Computed values

Within GGA-PBEsol, V(Gd)⁰ in tetragonal gadolinium palladium oxide (GdPd2O4) (space group I4_1/a) (supercell of 28 atoms) (remark: doubtful) is found to have a net spin moment of the cell of 17.77 μB.

Within GGA-PBEsol, Re(Sb) (next to 6 Se) in rhombohedral Sb2Se2Te (space group R3m) (with 7.14% rhenium) is found to have a net spin moment of the cell of 2 μB and a largest spin moment on one atom of 1.407 μB.

Within PBEsol+U, Cr(Sn) in tetragonal strontium tin oxide (Sr2SnO4) (space group P4_2/ncm) (1/4 substitution) is found to have a net spin moment of the cell of 2 μB and a largest spin moment on one atom of 1.979 μB.

Within r²SCAN, V(Co)⁰ in rhombohedral intermetallic Ir2CoPt (space group R3m) (supercell of 36 atoms) (remark: doubtful) is found to have a net spin moment of the cell of 16.16 μB.

Within r2SCAN+rVV10, Pb substituting for In in In6Ga2PtO8 (space group Fm-3m) (1 in 12) (remark: doubtful: the moment doesn't fit the electron count, so bands are partly filled on this k-mesh) is found to have a net spin moment of the cell of 0.556 μB and a largest spin moment on one atom of 0.065 μB.

Within GGA-PBEsol, V(Cd)⁰ (site 2 of 4) in rhombohedral Zn3Cd4S6Se (space group R3m) (supercell of 42 atoms) (remark: doubtful) is found to have a net spin moment of the cell of 0.491 μB and a largest spin moment on one atom of 0.086 μB.

Pb substituting for Er in KErS2 (space group R-3m) (1 in 7) was studied in GGA-PBEsol, where its net spin moment of the cell equals 17 μB and its largest spin moment on one atom equals 2.759 μB.

Fe(Mn) in quadruple perovskite Mn4Cu3CaO12 (with 25% iron) was studied in LDA+U (remark: doubtful: the moment doesn't fit the electron count, so bands are partly filled on this k-mesh), where its net spin moment of the cell equals 14.62 μB and its largest spin moment on one atom equals 4.011 μB.

Within HSEsol, Br(S) (site 1 of 2) in a sheet of zirconium titanium tin sulfide (ZrTiSnS6) (1/24 substitution) (remark: doubtful) is found to have a net spin moment of the cell of 1 μB.

Within PBEsol+SOC, a vanadium-on-Al substitution in tetragonal intermetallic RuAl2 (space group I4/mmm) (1/18 substitution) (remark: doubtful: the moment doesn't fit the electron count, so bands are partly filled on this k-mesh) is found to have a net spin moment of the cell of 2.296 μB, a largest spin moment on one atom of 1.380 μB and a largest orbital moment on one atom, in size of 0.022 μB.

Within rVV10, V(Zr)⁰ in monoclinic hafnium zirconium sulfide (HfZrS4) (space group C2/c) (supercell of 36 atoms) (remark: doubtful: the moment doesn't fit the electron count, so bands are partly filled on this k-mesh) is found to have a net spin moment of the cell of 0.706 μB and a largest spin moment on one atom of 0.218 μB.

Within r2SCAN+D3(BJ)-ATM, Te(P) in orthorhombic HfP2S6 (space group Fdd2) (1/8 substitution) (remark: doubtful: it relaxed to a cell whose proportions differ from the given one's by over 8%) is found to have a net spin moment of the cell of 1 μB and a largest spin moment on one atom of 0.168 μB.

N(C)⁰ (3-fold site) in rhombohedral CuK3C4N4 (space group R3c) (supercell of 24 atoms) was studied in GGA-PBEsol, where its net spin moment of the cell equals 1 μB and its largest spin moment on one atom equals 0.179 μB.

Ge substituting for S in 1T-HfS2 (space group P-3m1) (5.56% Ge) was studied in BEEF-vdW (remark: doubtful), where its net spin moment of the cell equals 1.999 μB and its largest spin moment on one atom equals 0.491 μB.

Within GGA-PBEsol, Pb substituting for In (site 3 of 3) in In6AlP7 (space group C2) (1 in 12) (remark: doubtful: it relaxed to a cell whose proportions differ from the given one's by over 8%) is found to have a net spin moment of the cell of 0.906 μB and a largest spin moment on one atom of 0.105 μB.

Within r²SCAN, Ge(Bi) in rhombohedral intermetallic FrRb2Au3Bi2 (space group R-3m) (1/8 substitution) (remark: doubtful: the moment doesn't fit the electron count, so bands are partly filled on this k-mesh) is found to have a net spin moment of the cell of 0.749 μB and a largest spin moment on one atom of 0.115 μB.

Mn substituting for Ti in MoSi2-type Ti2Pd (space group I4/mmm) (1 in 18) was studied in HSE (remark: doubtful), where its net spin moment of the cell equals 1.905 μB.

Pb(In) in orthorhombic indium tin bromide (InSn2Br5) (space group Fmmm) (1/4 substitution) was studied in r2SCAN0 (remark: doubtful), where its net spin moment of the cell equals 1 μB.

Within r²SCAN, V(P)⁰ in tetragonal radium cadmium phosphide (RaCd2P2) (space group I4/mmm) (supercell of 25 atoms) (remark: doubtful: the moment doesn't fit the electron count, so bands are partly filled on this k-mesh) is found to have a net spin moment of the cell of 0.852 μB and a largest spin moment on one atom of 0.031 μB.

Within PBEsol+U, Rh substituting for Cu in CuCNS (space group P63mc) (25% Rh) (remark: doubtful) is found to have a net spin moment of the cell of 0.250 μB and a largest spin moment on one atom of 0.147 μB.

Within r2SCAN+rVV10, Au substituting for Mg in MgZn2Se2Te (space group Imm2) (1 in 5) is found to have a net spin moment of the cell of 1 μB and a largest spin moment on one atom of 0.191 μB.

Within TASK, As(S) in monoclinic SiSSe (space group C2/m) (with 25% arsenic) is found to have a net spin moment of the cell of 0.998 μB and a largest spin moment on one atom of 0.410 μB.

Within GGA-PBEsol, Zn(Al) (site 2 of 3) in rhombohedral Al5InN4As2 (space group R3) (1/10 substitution) (remark: doubtful) is found to have a net spin moment of the cell of 0.248 μB and a largest spin moment on one atom of 0.051 μB.

Within r2SCAN+D3(BJ)-ATM, Nb(Ti) in trigonal hafnium titanium sulfide (Hf4TiS10) (space group P-3m1) (1/4 substitution) (remark: doubtful) is found to have a net spin moment of the cell of 1 μB and a largest spin moment on one atom of 0.421 μB.

Within GGA-PBEsol, V(O)⁰ (next to 2 In and 1 Sb) in orthorhombic In2MoSbO8 (space group Cmmm) (supercell of 24 atoms) (remark: not the ground state; doubtful: the moment doesn't fit the electron count, so bands are partly filled on this k-mesh) is found to have a net spin moment of the cell of 1.437 μB and a largest spin moment on one atom of 0.370 μB.

Within GGA-PBEsol, Zr(Bi) in rhombohedral calcium bismuth tantalum oxide (Ca2BiTaO6) (space group R-3) (1/4 substitution) (remark: doubtful) is found to have a net spin moment of the cell of 0.327 μB and a largest spin moment on one atom of 0.036 μB.

Within HSE, P(Zn) in orthorhombic perovskite ZnGeO3 (with 25% phosphorus) is found to have a net spin moment of the cell of 1 μB and a largest spin moment on one atom of 0.326 μB.

Rh(Cu) in delafossite GaCuO2 (with 14.3% rhodium) was studied in r2SCAN-L (remark: doubtful), where its net spin moment of the cell equals 0.122 μB and its largest spin moment on one atom equals 0.086 μB.

Within r²SCAN, Zr(Nb) in monoclinic NbTlOF4 (space group C2) (1/4 substitution) (remark: doubtful) is found to have a net spin moment of the cell of 0.104 μB and a largest spin moment on one atom of 0.049 μB.

Ti(V) in monoclinic strontium vanadium oxide (Sr2V2O7) (space group C2/m) (1/6 substitution) was studied in GGA-PBEsol, where its net spin moment of the cell equals 1 μB and its largest spin moment on one atom equals 0.303 μB.

Within r2SCAN+rVV10, Zn substituting for In in InGaSeTe (space group P63mc) (1 in 8) (remark: doubtful: the moment doesn't fit the electron count, so bands are partly filled on this k-mesh) is found to have a net spin moment of the cell of 0.556 μB and a largest spin moment on one atom of 0.034 μB.

Ru(In) in thortveitite-type In2Ge2O7 (space group C2/m) (1/6 substitution) was studied in BEEF-vdW, where its net spin moment of the cell equals 1 μB and its largest spin moment on one atom equals 0.820 μB.